Relaxed structures from a DFT study of interstitial F in amorphous Ga-Zn oxide (Ga:Zn = 2:1)

They can include metastable forms and reference structures, such as a clean host or a free molecule. Learned potentials proposed many of the starting structures, and made any amorphous part.

A periodic cell (FGa48O96Zn24, charge -1), relaxed in r2SCAN:
169
Lattice="12.7984 0 0 0 12.7984 0 0 0 12.7984" pbc="T T T"
Ga 6.655 0.54 0.045
Ga 12.514 4.691 0.147
O 7.63 9.257 0.133
O 0.515 0.463 0.186
O 10.384 1.39 0.429
O 6.624 4.182 0.406
Zn 12.577 7.827 0.818
O 5.168 10.987 0.808
Ga 9.73 12.494 0.774
O 9.66 4.034 0.925
O 8.993 6.558 0.851
Ga 3.48 1.441 1.001
O 5.368 1.491 1.058
Ga 4.523 7.472 1.068
Zn 2.953 4.569 1.19
Zn 7.181 5.91 1.188
O 7.888 12.59 1.236
O 12.306 3.083 1.257
Zn 9.083 8.512 1.298
O 10.98 8.915 1.5
Ga 6.471 9.889 1.456
O 12.074 5.963 1.556
O 2.389 2.779 1.665
Ga 10.556 2.679 1.754
Ga 6.066 3.043 1.838
O 2.887 0.051 1.993
O 3.841 6.095 2.045
Zn 1.015 12.586 2.035
Zn 10.242 5.597 2.111
O 7.747 2.532 2.204
O 0.735 10.66 2.171
O 10.723 11.976 2.248
O 1.073 7.803 2.328
O 5.605 8.433 2.256
Ga 11.705 10.436 2.271
Zn 4.047 11.462 2.365
Ga 0.829 2.712 2.658
O 7.567 10.42 2.853
O 4.797 3.727 2.957
O 6.71 5.76 3.022
Ga 7.242 12.232 2.98
O 0.186 1.08 3.194
Ga 0.446 6.245 3.184
O 8.735 7.975 3.247
Ga 1.605 9.343 3.187
O 3.423 9.8 3.154
O 0.538 4.352 3.44
O 10.269 2.193 3.462
Ga 4.92 5.663 3.549
O 5.469 12.277 3.477
Zn 11.208 0.491 3.733
Zn 10.6 8.284 3.711
Ga 8.453 2.279 3.864
O 9.612 5.298 3.943
Ga 8.093 6.365 4.038
Ga 4.819 8.934 3.984
O 11.803 9.774 3.99
O 8.157 0.433 4.16
O 11.814 6.907 4.217
O 4.558 7.251 4.617
Zn 7.774 9.258 4.601
O 2.345 2.939 4.713
Ga 4.142 3.181 4.651
O 1.616 6.183 4.741
Ga 4.646 0.016 5.016
O 2.845 12.485 4.977
O 1.644 9.208 5.052
O 5.203 1.804 5.24
O 7.812 3.302 5.188
Ga 10.935 5.671 5.239
O 5.952 9.776 5.164
Ga 1.164 4.387 5.293
O 4.603 4.859 5.277
F 9.652 9.491 5.291
O 10.599 12.275 5.405
O 7.529 7.084 5.588
Ga 11.414 10.546 5.574
Zn 1.886 1.215 5.669
Zn 2.031 10.99 5.84
Zn 8.636 12.385 5.813
O 12.127 4.52 5.924
Ga 1.554 7.608 5.904
O 0.129 1.758 6.085
O 0.149 11.53 6.12
Ga 6.811 2.335 6.311
Ga 4.35 6.41 6.285
Ga 11.859 0.391 6.592
O 10.185 6.767 6.602
O 7.928 10.778 6.711
O 5.08 12.275 6.718
Ga 6.005 10.699 6.908
O 7.761 0.883 6.992
O 1.853 4.45 7.083
Ga 8.363 6.611 7.116
O 2.897 7.127 7.115
O 10.539 1.653 7.204
Zn 11.72 3.146 7.155
O 0.3 7.289 7.243
O 11.529 9.698 7.259
O 2.861 1.581 7.442
Ga 11.416 7.861 7.514
O 5.809 2.919 7.709
O 5.552 6.407 7.691
Zn 4.708 1.22 7.77
O 4.875 9.357 7.776
O 2.025 10.534 7.79
Ga 0.168 10.799 8.088
Ga 9.119 1.215 8.225
Ga 2.064 3.014 8.172
O 8.11 5.145 8.169
Zn 1.549 6.052 8.162
O 7.864 8.008 8.296
O 12.254 12.529 8.302
Zn 6.138 4.689 8.437
Ga 5.964 8.01 8.505
Ga 8.334 11.04 8.525
O 0.262 2.697 8.771
Ga 3.409 9.977 8.842
O 6.535 11.181 8.796
O 10.87 4.291 8.879
O 9.465 12.374 8.996
O 8.426 2.486 9.299
O 10.898 7.625 9.27
Ga 9.116 4.173 9.372
Ga 0.125 0.958 9.461
Ga 9.201 8.215 9.635
O 5.182 1.017 9.729
O 2.753 3.38 9.862
Ga 12.338 4.065 9.909
O 0.791 5.495 9.886
O 8.916 9.976 9.942
O 12.623 10.473 9.916
O 2.512 8.742 9.974
O 1.746 0.507 10.114
Zn 6.641 2.351 10.112
Ga 5.583 12.032 10.082
O 6.107 4.225 10.307
O 5.559 8.15 10.286
O 4.106 10.972 10.268
Zn 10.851 11.796 10.393
Zn 3.428 1.683 10.468
Zn 12.324 6.986 10.541
O 11.624 0.783 10.728
O 3.77 5.973 10.786
Ga 3.806 7.764 10.891
Ga 1.054 9.616 10.989
O 8.646 7.269 11.068
O 8.864 4.449 11.221
Ga 2.461 4.696 11.158
O 6.688 12.011 11.548
O 12.439 3.303 11.562
Zn 8.194 10.745 11.64
Zn 6.903 7.872 11.657
Ga 5.283 4.906 11.76
O 11.39 5.772 11.759
O 0.252 8.214 11.811
Ga 1.772 12.612 11.816
O 7.511 1.871 11.909
Ga 9.599 5.961 11.973
O 3.39 0.698 12.126
O 1.95 10.811 12.067
O 9.916 11.438 12.121
Zn 3.888 10.492 12.239
Ga 12.046 1.626 12.325
O 3.872 3.902 12.367
Ga 8.263 3.349 12.646
O 3.752 8.5 12.584
O 1.491 5.136 12.69
O 5.813 6.594 12.716

A periodic cell (FGa48O96Zn24, charge -1), relaxed in HSE06:
169
Lattice="12.7984 0 0 0 12.7984 0 0 0 12.7984" pbc="T T T"
Ga 6.667 0.554 0.05
Ga 12.507 4.694 0.14
O 7.624 9.255 0.138
O 0.513 0.472 0.179
O 10.392 1.379 0.422
O 6.621 4.18 0.407
O 8.987 6.552 0.846
Zn 12.577 7.831 0.82
O 5.155 10.966 0.813
Ga 9.733 12.491 0.775
O 9.642 4.024 0.924
Ga 3.475 1.432 1.003
O 5.363 1.493 1.047
Ga 4.524 7.463 1.066
Zn 2.947 4.564 1.19
Zn 7.176 5.902 1.192
O 7.891 12.592 1.237
O 12.29 3.095 1.253
Zn 9.084 8.503 1.3
O 10.979 8.92 1.503
Ga 6.462 9.88 1.454
O 12.076 5.961 1.554
Ga 10.545 2.67 1.736
O 2.393 2.771 1.672
Ga 6.06 3.039 1.833
O 2.885 0.039 1.982
O 3.847 6.09 2.045
Zn 1.014 12.586 2.03
Zn 10.242 5.59 2.101
O 7.729 2.518 2.208
O 0.727 10.658 2.189
O 10.729 11.973 2.24
O 1.075 7.803 2.332
O 5.594 8.43 2.253
Ga 11.703 10.432 2.28
Zn 4.054 11.463 2.372
Ga 0.816 2.718 2.632
O 7.549 10.42 2.847
O 4.808 3.728 2.963
O 6.71 5.77 3.026
Ga 7.238 12.229 2.977
O 0.182 1.091 3.176
Ga 0.444 6.246 3.182
O 8.735 7.972 3.249
Ga 1.612 9.34 3.185
O 3.426 9.801 3.168
O 10.256 2.183 3.439
O 0.58 4.358 3.421
Ga 4.924 5.665 3.548
O 5.471 12.287 3.48
Zn 11.209 0.494 3.726
Zn 10.598 8.287 3.72
Ga 8.448 2.262 3.854
O 9.616 5.307 3.939
Ga 8.098 6.363 4.039
Ga 4.821 8.93 3.985
O 11.781 9.784 3.998
O 8.157 0.419 4.157
O 11.807 6.899 4.206
O 4.562 7.251 4.615
Zn 7.772 9.257 4.592
O 2.363 2.951 4.742
Ga 4.153 3.189 4.655
O 1.602 6.188 4.744
Ga 4.65 0.025 5.017
O 1.64 9.207 5.046
O 2.855 12.491 4.997
O 5.206 1.809 5.245
O 7.823 3.285 5.181
Ga 10.94 5.668 5.233
O 5.952 9.768 5.167
Ga 1.173 4.391 5.285
O 4.602 4.868 5.272
F 9.639 9.499 5.302
O 10.613 12.277 5.411
O 7.543 7.065 5.592
Ga 11.419 10.549 5.584
Zn 1.904 1.232 5.689
Zn 2.03 10.989 5.845
Zn 8.646 12.387 5.816
O 12.126 4.501 5.891
Ga 1.554 7.611 5.901
O 0.132 1.739 6.091
O 0.15 11.523 6.134
Ga 6.823 2.332 6.308
Ga 4.353 6.414 6.281
Ga 11.863 0.382 6.604
O 10.197 6.758 6.603
O 7.921 10.789 6.728
O 5.097 12.282 6.709
Ga 6.007 10.706 6.909
O 7.782 0.894 6.99
Zn 11.735 3.136 7.142
O 1.835 4.45 7.088
Ga 8.377 6.605 7.117
O 2.896 7.125 7.102
O 10.552 1.645 7.222
O 0.298 7.294 7.234
O 11.539 9.691 7.256
O 2.869 1.596 7.465
Ga 11.417 7.86 7.514
O 5.827 2.918 7.702
O 5.546 6.409 7.689
Zn 4.718 1.226 7.769
O 4.89 9.367 7.79
O 2.033 10.534 7.799
Ga 0.175 10.794 8.09
Ga 9.127 1.217 8.231
Ga 2.062 3.026 8.18
O 8.121 5.143 8.169
Zn 1.538 6.055 8.154
O 7.865 7.992 8.298
O 12.262 12.52 8.306
Zn 6.149 4.691 8.435
Ga 5.968 8.005 8.501
Ga 8.318 11.055 8.535
O 0.266 2.691 8.775
Ga 3.416 9.982 8.849
O 6.527 11.213 8.799
O 10.875 4.284 8.883
O 9.459 12.376 9.001
O 8.434 2.487 9.302
O 10.889 7.637 9.265
Ga 9.125 4.169 9.368
Ga 0.129 0.953 9.455
Ga 9.195 8.222 9.632
O 5.178 1.021 9.734
O 2.737 3.382 9.873
Ga 12.344 4.059 9.905
O 0.775 5.496 9.88
O 8.883 9.974 9.939
O 12.631 10.462 9.911
O 2.524 8.749 9.981
O 1.74 0.5 10.117
Zn 6.643 2.357 10.11
Ga 5.579 12.042 10.095
O 6.104 4.23 10.309
O 5.56 8.139 10.28
O 4.114 10.972 10.273
Zn 10.843 11.807 10.399
Zn 3.415 1.673 10.456
Zn 12.314 6.984 10.545
O 11.635 0.781 10.723
O 3.765 5.975 10.785
Ga 3.811 7.761 10.888
Ga 1.056 9.614 10.988
O 8.651 7.279 11.068
O 8.863 4.461 11.213
Ga 2.469 4.695 11.165
O 12.417 3.306 11.56
Zn 8.186 10.747 11.647
O 6.68 12.023 11.56
Zn 6.902 7.869 11.656
Ga 5.28 4.912 11.756
O 11.38 5.781 11.771
O 0.252 8.217 11.808
Ga 1.768 12.614 11.817
O 7.513 1.88 11.911
Ga 9.592 5.968 11.968
O 3.37 0.711 12.127
O 1.943 10.814 12.062
O 9.908 11.44 12.122
Zn 3.878 10.477 12.24
Ga 12.044 1.626 12.315
O 3.874 3.919 12.368
Ga 8.254 3.365 12.631
O 3.756 8.484 12.581
O 1.484 5.119 12.683
O 5.813 6.59 12.713

A periodic cell (Ga48O96Zn24), relaxed in r2SCAN:
168
Lattice="12.7984 0 0 0 12.7984 0 0 0 12.7984" pbc="T T T"
O 0.531 0.441 0.045
Ga 8.289 3.314 0.026
Ga 6.68 0.48 0.092
Ga 12.624 4.804 0.095
O 7.727 9.256 0.186
O 10.461 1.475 0.449
O 6.612 4.186 0.439
Zn 12.535 7.99 0.805
O 5.338 11.084 0.805
O 9.029 6.621 0.896
Ga 9.775 12.606 0.901
Ga 3.528 1.446 0.959
O 9.736 4.091 0.96
Ga 4.622 7.495 1.05
O 5.404 1.467 1.097
Zn 3.051 4.637 1.087
O 12.391 3.187 1.153
Zn 7.228 5.907 1.192
O 7.92 12.602 1.305
O 10.992 9.101 1.389
O 12.09 6.06 1.472
Zn 9.174 8.537 1.488
Ga 6.564 9.909 1.481
O 2.524 2.854 1.591
Ga 10.687 2.757 1.778
O 2.914 0.047 1.925
Ga 6.074 3.033 1.861
Zn 1.037 12.55 1.877
O 3.894 6.13 2.007
Zn 10.302 5.664 2.115
O 7.804 2.577 2.151
O 1.034 7.871 2.304
O 5.685 8.453 2.257
O 0.63 10.717 2.347
Zn 4.109 11.494 2.3
Ga 11.589 10.495 2.418
O 10.788 12.149 2.367
Ga 0.975 2.832 2.551
O 0.314 1.209 2.856
O 7.638 10.427 2.912
O 4.806 3.737 2.963
O 6.709 5.787 3.014
O 3.465 9.785 2.969
Ga 7.26 12.24 3.024
Ga 0.42 6.312 3.123
Ga 1.665 9.386 3.104
O 0.552 4.427 3.348
O 10.346 2.26 3.478
Ga 4.919 5.655 3.537
O 8.765 8.011 3.501
O 5.484 12.235 3.5
Zn 11.552 0.711 3.814
Ga 8.519 2.305 3.825
O 9.546 5.177 3.847
Ga 4.767 8.915 3.928
Ga 8.079 6.294 4.088
O 11.351 9.923 4.123
O 8.212 0.461 4.161
O 11.715 6.757 4.194
Zn 10.511 8.233 4.36
Ga 4.045 3.171 4.608
O 4.567 7.242 4.598
Zn 7.635 9.244 4.607
O 2.228 2.899 4.653
O 1.575 6.226 4.688
O 1.763 9.192 4.95
O 2.752 12.393 4.939
Ga 4.546 12.769 4.979
O 5.098 1.768 5.126
O 7.747 3.296 5.114
Ga 10.91 5.368 5.103
O 5.85 9.772 5.136
Ga 1.168 4.436 5.22
O 4.477 4.854 5.242
O 12.628 0.877 5.444
Zn 1.729 1.147 5.558
O 7.497 6.905 5.665
O 12.127 4.212 5.789
Zn 8.518 12.345 5.803
Ga 1.53 7.641 5.852
Ga 11.334 10.41 5.873
Zn 2.016 10.896 5.879
O 10.409 11.984 6.056
Ga 6.672 2.337 6.183
Ga 4.32 6.411 6.273
O 10.469 8.859 6.372
O 0.147 10.632 6.64
O 7.905 10.623 6.6
O 10.185 6.15 6.662
O 5.05 12.279 6.67
Ga 11.55 0.429 6.792
O 7.668 0.923 6.91
Ga 5.973 10.697 6.87
O 1.859 4.54 6.999
Ga 8.365 6.36 7.14
O 2.878 7.205 7.069
O 0.249 7.301 7.154
O 2.701 1.613 7.301
O 10.475 1.834 7.29
Ga 11.279 7.543 7.346
Zn 11.458 3.467 7.393
O 5.624 2.913 7.546
Zn 4.57 1.204 7.725
O 5.486 6.337 7.706
O 5.026 9.306 7.801
O 2.45 10.873 7.841
Ga 2.058 3.106 8.09
Zn 1.57 6.141 8.124
Ga 8.952 1.29 8.153
O 8.006 4.957 8.223
O 12.542 12.728 8.243
O 7.949 7.833 8.276
Ga 0.669 11.1 8.345
Zn 6.019 4.577 8.425
Ga 8.354 10.996 8.437
Ga 6.068 7.903 8.486
O 0.223 2.865 8.67
O 6.584 11.336 8.672
Ga 3.634 9.99 8.886
O 9.424 12.433 8.869
O 10.777 4.351 9.032
O 10.952 7.673 9.16
O 8.396 2.416 9.421
Ga 0.155 1.178 9.498
Ga 8.996 4.139 9.529
Ga 9.251 8.206 9.588
O 5.176 1.065 9.68
O 2.779 3.453 9.76
O 0.818 5.61 9.832
O 8.848 9.96 9.891
O 0.171 10.461 9.924
Ga 12.338 4.226 9.966
O 2.696 8.747 9.96
Ga 5.678 12.108 10.045
O 1.766 0.612 10.086
Zn 6.635 2.304 10.283
O 6.136 4.175 10.303
O 5.722 8.128 10.276
O 4.28 10.976 10.321
Zn 3.47 1.81 10.487
Zn 12.337 7.12 10.496
Zn 10.381 12.423 10.544
O 11.568 1.088 10.677
O 3.874 5.988 10.765
Ga 3.978 7.772 10.887
Ga 1.283 9.58 11.043
Ga 2.513 4.754 11.091
O 8.783 7.281 11.072
O 8.826 4.452 11.351
O 12.712 3.363 11.512
O 6.792 12.056 11.498
O 11.444 5.737 11.641
Ga 5.343 4.906 11.75
Zn 7.042 7.869 11.681
Zn 8.23 10.697 11.667
Ga 1.853 12.611 11.74
O 0.35 8.228 11.809
O 7.546 1.858 12.015
Ga 9.66 5.954 12.025
O 3.455 0.73 12.074
O 2.109 10.837 12.123
O 9.836 11.629 12.163
O 3.903 3.878 12.265
Zn 4.053 10.536 12.255
Ga 12.146 1.756 12.353
O 1.594 5.258 12.639
O 3.888 8.544 12.564
O 5.892 6.601 12.694
